Simulation summary

HSEsol+SOC run on Ti4IrRh intermetallic (#123), (101) surface, 8.7-Å-thick slab finished: density of states within about 0.2 eV of the Fermi level = 0.602 states/eV per atom
PBEsol run on Mg4In4Sn intermetallic (#139) finished: density of states within about 0.2 eV of the Fermi level = 0.441 states/eV per atom, elastic constant C11 = 48.51 GPa, elastic constant C12 = 49.01 GPa, elastic constant C13 = 38.49 GPa, elastic constant C33 = 58.05 GPa, elastic constant C44 = 11.50 GPa
r2SCAN run on tantalum tungsten boride Ta2WB2 (#127), (100) surface, 12.1-Å-thick slab finished: density of states within about 0.2 eV of the Fermi level = 0.427 states/eV per atom
PBEsol run on titanium boride TiB (#63), (100) surface, 6.5-Å-thick slab finished: density of states within about 0.2 eV of the Fermi level = 0.674 states/eV per atom
LDA run on RuCuAl4 intermetallic (#123) (remark: doubtful: the k-mesh, or the interpolation on it, may be too coarse) finished: density of states within about 0.2 eV of the Fermi level = 0.463 states/eV per atom
r2SCAN+rVV10 run on Ni2AuSn2 intermetallic (#156) finished: density of states within about 0.2 eV of the Fermi level = 0.373 states/eV per atom
HSE06 run on CaYAgAl intermetallic (#216), (110) surface, 12.8-Å-thick slab finished: density of states within about 0.2 eV of the Fermi level = 0.563 states/eV per atom
LDA run on ordered In0.75Al0.25Sb (#12) finished: density of states within about 0.2 eV of the Fermi level = 0.594 states/eV per atom
PBEsol run on silver thallium oxide AgTlO2 (#166), (11-20) surface, 12.0-Å-thick slab finished: density of states within about 0.2 eV of the Fermi level = 0.218 states/eV per atom
PBEsol run on francium gallium phosphide FrGaP (#71), (100) surface, 5.8-Å-thick slab finished: density of states within about 0.2 eV of the Fermi level = 0.567 states/eV per atom
HSE12 run on vanadium tantalum niobium carbide VTa2NbC4 (#166) finished: density of states within about 0.2 eV of the Fermi level = 0.289 states/eV per atom
PBEsol run on (110) ordered CoGa0.8Al0.2 surface (#123), 4.0-Å-thick slab finished: density of states within about 0.2 eV of the Fermi level = 1.556 states/eV per atom, spin polarisation near the Fermi level = -61.27 %, largest spin moment on one atom = 0.794 μB
PBEsol run on TiNb intermetallic (#129) finished: density of states within about 0.2 eV of the Fermi level = 1.675 states/eV per atom, mean Fermi velocity = 3.274 10⁵ m/s
r2SCAN run on PdAu6In2 (C2/m), (010) surface, 6.2 Å film finished: density of states within about 0.2 eV of the Fermi level = 0.278 states/eV per atom
SOGGA run on Ti3Ir2Pt intermetallic (#123) finished: density of states within about 0.2 eV of the Fermi level = 1.007 states/eV per atom
HSE06 run on Pt4B (R-3m), (0001) surface, 21.0 Å film finished: density of states within about 0.2 eV of the Fermi level = 0.507 states/eV per atom